First-principles data

LaIr2 (space group Fd-3m); PBEsol (remark: without LO-TO splitting); highest optical phonon frequency at Γ 199 cm-1